Computed values

At the r²SCAN+rVV10 level, an inhibitor layer of diethyl sulfide (bound by Et2S → C2H5S* + C2H5*) on bare TiN(100) slab (1.78 nm² cell, 0.6 molecules per nm²) shows a mean S–Ti bond distance between adsorbate and surface of 2.65 angstrom, a mean Bader (QTAIM) charge of a molecule's largest adsorbed fragment of -0.61 e and a change in the cell's dipole moment from the uninhibited surface (positive if its positive end points outward) of -0.47 e Å.